First-principles data

formula & symmetry & case & method & remark & net spin magnetisation per cell [μ_B] & maximum local spin moment [μ_B] \\
\hline
plumboselite (Pb3SeO5) & Cmc21 & Sb substituting for Se, 1 in 4 & rVV10 & - & 1 & 0.198 \\
CdZn3S2Te2 & Cm & substitutional gallium impurity at the zinc site (GaZn) (site 6 of 6), 1/12 substitution & r2SCAN+D3(BJ)-ATM & doubtful: the moment doesn't fit the electron count, so bands are partly filled on this k-mesh & 0.556 & 0.157 \\